Simulation summary

* Hf$_{3}$IrCu$_{2}$Al$_{3}$(11$\bar{2}$1) surface (P$\bar{6}$2m, no. 189), outermost layer IrAl, subsurface Hf and, on the other side, outermost layer 2 Cu, subsurface 2 Hf: DFT-r2SCAN average surface energy 2.01 J/m2, azimuthally averaged mean surface stress (tensile > 0) 1.6 N/m
* stibnite Sb$_{2}$S$_{3}$(201) surface (Pnma, no. 62), outermost layer 2 Sb, subsurface 2 S, 2 S, S (out of SbS), Sb (out of SbS), Sb, half a plane of S and 2 S, from the bulk band edges: r2SCAN+rVV10 electron affinity (EA) 4.30 eV